| formula | case | functional | remark | Co 2p3/2 core-level binding energy (CLBE, Fermi-level reference, aligned to one measured peak) [eV] |
|---|---|---|---|---|
| clean Co(0001) | surface Co atom (bonded to H and 9 Co, and to C of the adsorbate; level with the adsorbate-free surface's top heavy atom) beside the adsorbed product of the step NMe2* → MeN=CH2* + H* (earlier: NMe2 is adsorbed alone), adsorbate coverage of 1.19 per nm² | RPBE ΔSCF on r2SCAN+rVV10 geometries | its lab check passed, but had no case like this; its calibration, in a metal, may not carry over; the product may have lower forms; about the mean of a spin-split line | 778.21 |